Calculated properties

amorphous SiO2 with 4.1 OH per nm², reaction O-[C3H9Si]* + Mn(iPr-amd)2 → O-Mn(iPr-amd)* + [C3H9Si]iPr-amd (Mn(iPr-amd)2 = bis(N,N'-diisopropylacetamidinato)manganese) at a full inhibitor layer of (dimethylamino)trimethylsilane (bound by SiMe3(NMe2) + H* → SiC3H9* + C2H7N; 2.8 per nm²), 1.45 nm² cell by HSE06-D3(BJ)//r²SCAN+rVV10 (remark: not checked against measurements; a higher saddle may lie on the way; an unconfirmed saddle; one patch of a glass that a learned potential made; the slab has a lower form) => saddle-point energy relative to the isolated reactants 2.74 eV, energy barrier with respect to the adsorbed state 3.67 eV
amorphous Si₃N₄ with F and NH surface densities of 4.3 and 4.3 nm⁻², respectively, reaction Ru(dmbd)(CO)3 → RuC9H10O3* (in which the surface's Si-N bond parts; Ru(dmbd)(CO)3 = tricarbonyl(2,3-dimethylbutadiene)ruthenium), simulation cell cross-section 1.16 nm² by ωB97M-V//r²SCAN+rVV10 (remark: r2SCAN+rVV10 missed its lab check on barriers; its edge-sharing tetrahedra may be unusually reactive; one patch of a glass that a learned potential made; the slab has a lower form) => energy barrier with respect to the adsorbed state 2.33 eV, saddle-point energy relative to the isolated reactants 1.45 eV
clean W(110), reaction MoOCl4 → MoOCl3* + Cl* at a full inhibitor layer of butanethiol (bound by BuSH → C4H9S* + ½ H2; 6.1 per nm²), 1.48 nm² slab cell, gas phase at 10 Pa by transition-state theory on rev-vdW-DF2//r²SCAN+rVV10 (remark: not checked against measurements; each molecule is taken to wait as the bound ion; from a constrained structure, not a true saddle; the adsorbed precursor is ionized, so this holds only at about one per cell; the inhibitors move aside, over an unknown barrier; the top may be a constrained point on the way into the layer; with estimated vibrations) => Arrhenius activation energy for reaction from the adsorbed state (400 °C) 2.80 eV, log10 of the rate constant from the adsorbed state in s⁻¹ at 400 °C -8.8, log10 of the forward rate per site in s⁻¹ at 400 °C, ignoring the reverse reaction -10.8
H/O/TiN(111) with a full O layer on the next-layer N sites and an H:O ratio of 1:3, H sitting on O, (1,3-cyclohexadiene)(p-cymene)ruthenium adsorbed, 0.93 nm² slab cell, gas phase at 10 Pa by transition-state theory on optB88-vdW//r²SCAN+rVV10 (remark: not checked against measurements; crowded by its periodic images) => common logarithm of the fraction of sites occupied by the intact molecule at equilibrium at 250 °C, disregarding reactions -0.8